Calculated properties

Compound	Symmetry	Case	Theory	Result
InS	Pnnm	shear strain of +1.5% between the [010] and [001] directions	r²SCAN	mean distance to the nearest neighbour 2.525 Å; shortest distance from In to its first shell of neighbours 2.525 Å; longest distance from In to its first shell of neighbours 2.801 Å
Mg₂NiCd	Fm-3m	keeping the Mg₂NiCu lattice	r²SCAN	mean distance to the nearest neighbour 2.656 Å; mean distance from the Cd site to its 8 nearest neighbours 2.656 Å
SrCaFeN₂	C2/m	uniaxial ε_[100] = -2.25%, ε⊥ = 0	HSE06	mean distance to the nearest neighbour 2.125 Å; shortest distance from N to its first shell of neighbours 1.885 Å; longest distance from N to its first shell of neighbours 1.951 Å
orthorhombic KNbO₃	-	shear strain of +4.5% between the [001] and [100] directions	HSE06	mean distance to the nearest neighbour 2.042 Å; shortest distance from Nb to its first shell of neighbours 1.855 Å; longest distance from Nb to its first shell of neighbours 2.206 Å
Sr₂IrRhZn₄	Amm2	keeping the Ca₂IrRhZn₄ lattice	r²SCAN	mean distance to the nearest neighbour 2.624 Å; mean distance from the Sr site to its first shell of neighbours 3.274 Å
LuNi₂	Fd-3m	keeping the ScNi₂ lattice	r²SCAN	mean distance to the nearest neighbour 2.560 Å; mean distance from the Lu site to its 16 nearest neighbours 2.871 Å
Sc₂In₂P₃F₃	C2	uniaxial ε_[010] = +3%, ε⊥ = 0	HSE06	mean distance to the nearest neighbour 2.275 Å; shortest distance from P to its first shell of neighbours 2.461 Å; longest distance from P to its first shell of neighbours 2.753 Å
BaPtGe	P2₁3	-3% biaxial (001) strain at constant perpendicular cell length	r²SCAN	mean distance to the nearest neighbour 2.659 Å; shortest distance from Ge to its first shell of neighbours 2.399 Å; longest distance from Ge to its first shell of neighbours 2.401 Å
Al₂InAs₃	Cmc2₁	uniaxial ε_[001] = +1.5%, ε⊥ = 0	HSE06	mean distance to the nearest neighbour 2.495 Å; shortest distance from In to its first shell of neighbours 2.647 Å; longest distance from In to its first shell of neighbours 2.660 Å
VSi3C4	R3m	on the lattice of NbSi3C4	r²SCAN	mean distance to the nearest neighbour 1.928 Å; mean distance from the V site to its 4 nearest neighbours 2.006 Å
Co₃Cu	P-6m2	+1.6% biaxial (0001) strain at constant perpendicular cell length	PBEsol	mean distance to the nearest neighbour 2.443 Å; shortest distance from Cu to its first shell of neighbours 2.501 Å; longest distance from Cu to its first shell of neighbours 2.543 Å
BaCaBi	P4/nmm	keeping the BaCaSb lattice	PBEsol	mean distance to the nearest neighbour 3.334 Å; mean distance from the Bi site to its 9 nearest neighbours 3.453 Å
HfZrZn₂Ga₄	I4/mmm	+1% biaxial (110) strain at constant perpendicular cell length	r²SCAN	mean distance to the nearest neighbour 2.852 Å; shortest distance from Hf to its first shell of neighbours 2.852 Å; longest distance from Hf to its first shell of neighbours 2.880 Å
Cu₂CdGeSe₄	I-4	keeping the Cu₂ZnGeSe₄ lattice	HSE06	mean distance to the nearest neighbour 2.397 Å; mean distance from the Cd site to its 4 nearest neighbours 2.589 Å
Mg₃Al₂SiO₈	Cm	+1% biaxial (010) strain at constant perpendicular cell length	r²SCAN	mean distance to the nearest neighbour 1.849 Å; shortest distance from Mg to its first shell of neighbours 1.892 Å; longest distance from Mg to its first shell of neighbours 2.057 Å
Ba₃Mg₂Cu₂As₄	P-3m1	uniaxial ε_[11-20] = +2%, ε⊥ = 0	HSE06	mean distance to the nearest neighbour 2.819 Å; shortest distance from Mg to its first shell of neighbours 2.688 Å; longest distance from Mg to its first shell of neighbours 2.712 Å
Rb₂KNaCu₂Sb₂	Pm	keeping the Rb₂KNaCu₂As₂ lattice	HSE06	mean distance to the nearest neighbour 2.920 Å; mean distance from the Sb site to its 2 nearest neighbours 2.483 Å
MnP-type MoAs	Pnma	uniaxial ε_[010] = +1.5%, ε⊥ = 0	r²SCAN	mean distance to the nearest neighbour 2.541 Å; shortest distance from As to its first shell of neighbours 2.541 Å; longest distance from As to its first shell of neighbours 3.003 Å
Pt₅Au₃	R-3m	keeping the Pt₅Pd₃ lattice	PBEsol	mean distance to the nearest neighbour 2.752 Å; mean distance from the Au site to its 12 nearest neighbours 2.755 Å
Co2Au2CuSb	P-6m2	-	PBEsol	mean distance to the nearest neighbour 2.533 Å; lattice constant a 4.283 Å; mean distance from the Cu site to its 11 nearest neighbours 2.710 Å
ReWCr₁₀	P-1	+3% biaxial (001) strain at constant perpendicular cell length	r²SCAN	mean distance to the nearest neighbour 2.514 Å; shortest distance from Re to its first shell of neighbours 2.570 Å; longest distance from Re to its first shell of neighbours 2.980 Å
Mg₂ScPd₉	R-3m	keeping the Mg₂ScNi₉ lattice	PBEsol	mean distance to the nearest neighbour 2.433 Å; mean distance from the Pd site to its first shell of neighbours 2.383 Å
CoAg₆Al	P4/mmm	keeping the CoPt₆Al lattice	r²SCAN	mean distance to the nearest neighbour 2.737 Å; mean distance from the Ag site to its 12 nearest neighbours 2.744 Å
β-As2Te3	R-3m	+2.25% biaxial strain in the (0001) plane, other dimensions held	HSE06+D3	mean distance to the nearest neighbour 2.862 Å; shortest distance from Te to its first shell of neighbours 2.830 Å; longest distance from Te to its first shell of neighbours 2.987 Å
rhombohedral LaAlO₃	-	+2% biaxial (10-10) strain at constant perpendicular cell length	HSE06	mean distance to the nearest neighbour 2.039 Å; shortest distance from O to its first shell of neighbours 1.919 Å; longest distance from O to its first shell of neighbours 1.936 Å
WCu₃	Pmmn	keeping the WNi₃ lattice	r²SCAN	mean distance to the nearest neighbour 2.439 Å; mean distance from the Cu site to its 12 nearest neighbours 2.536 Å
Pd8TeSe	C2	+2% biaxial strain in the (001) plane, other dimensions held	r²SCAN	mean distance to the nearest neighbour 2.586 Å; shortest distance from Se to its first shell of neighbours 2.429 Å; longest distance from Se to its first shell of neighbours 2.667 Å
PbVF₆	R-3	keeping the PbMoF₆ lattice	PBEsol	mean distance to the nearest neighbour 1.922 Å; mean distance from the V site to its 6 nearest neighbours 1.846 Å
Rb₂CsNbO₄	I-42m	shear strain of +4.5% between the [001] and [100] directions	PBEsol	mean distance to the nearest neighbour 2.214 Å; shortest distance from Cs to its first shell of neighbours 3.006 Å; longest distance from Cs to its first shell of neighbours 3.006 Å
HNiSe₂	Pmn2₁	keeping the HNiS₂ lattice	r²SCAN+rVV10	mean distance to the nearest neighbour 1.903 Å; mean distance from the Se site to its first shell of neighbours 2.199 Å
CoWAs2	P63/mmc	on the lattice of CoWP2	r²SCAN	mean distance to the nearest neighbour 2.304 Å; mean distance from the As site to its 6 nearest neighbours 2.361 Å
LiLa₂AgO₂Se₂	P-4m2	keeping the LiLa₂AgO₂S₂ lattice	HSE06	mean distance to the nearest neighbour 2.480 Å; mean distance from the Se site to its 4 nearest neighbours 2.611 Å